{"compound": "La5IrSe4", "space_group": "I4/mmm", "method": "r²SCAN", "density [g/cm³]": 7.06, "energy above competing phases [meV/atom]": 24, "cohesive energy [eV/atom]": 5.65, "states at Fermi level [per eV per atom]": 0.59}